Calculations on an extra Li atom in amorphous SiOₓ with x = 1.5 (charge +1, mean over cells' lowest sites) with r²SCAN (remark: this method missed its lab check; the glass is a bond-switching model) yield a distance from Li to its nearest atom of 1.94 Å. Calculations on aqueous C2H2N3⁻ (singlet; ligand, in any protonation state: 1,2,4-triazole) with B3LYP-D4/C-PCM with no outer waters yield a zero-point energy of 122.0 kJ/mol. With r2SCAN+rVV10, we obtain for substitutional Hf on the Ge site (Hf_Ge) in cristobalite-like GeSe2 in No. 122 a Bader charge of the Hf atom (defect charge 0) of 1.99 e and a Bader charge of the Hf atom (defect charge -2) of 2.00 e. Calculations on C on N's site in wurtzite AlN in P63mc (net spin 1 μB at charge 0 and 0 μB at charge -1) with r²SCAN (remark: this level is far from its measurements; from an extrapolated curve; such barriers missed their lab check, and real ones can be far lower) yield a classical capture barrier from the configuration-coordinate curves (hole capture at charge -1) of 0.13 eV. Calculations on NH_ads + O_ads -> OH_ads + N_ads on Mo5Si3(110) (Si-terminated) with rev-vdW-DF2 (remark: this method missed its lab check) yield an activation barrier from the separately adsorbed reactants of 1.95 eV. With RPBE//rev-vdW-DF2, we obtain for cyclo[C(CH(CH2)2)CCHC(CH3)(O)CCH]* → cyclo[C(CH(CH)(CH2))CCHC(CH3)(O)CCH]* + H* on Ru(10-15) an activation barrier from the adsorbed reactant of 0.46 eV. Calculations on the gas-phase abstraction Ni(dmap)2 + OH → Ni(CH3N(CH3)CHCH(CH3)O)(dmap) + H2O (dmap: 1-dimethylamino-2-propoxide) with ωB97X-V (remark: spin-contaminated) yield a Hirshfeld charge on the Ni in the first product of 0.25 e. Calculations on an O atom (bonded to 2 In and 1 Ga; 3.83 Å from the defect) at an O vacancy holding one H (charge -1; as H on metal; the missing O was bonded to 3 In; nearest metals In at 1.9 Å, In at 2.0 Å, In at 2.2 Å, Zn at 3.0 Å and In at 3.1 Å) in amorphous InGaZnO4 (a-InGaZnO4) with r²SCAN (remark: not checked against measurements; a learned potential made the glass; it may ionize in a larger cell; metals trap two of the electrons, and in HSE06 such forms are almost never as stable as charge +1; without the cell's charged background, about 0.2 eV higher per unit of positive charge; with the core hole its sign may differ) yield an initial-state O 1s binding-energy shift (relative to its element's mean in the defect-free film) of 0.28 eV and an initial-state O 1s binding-energy shift (relative to the same atom without the defect) of 0.09 eV.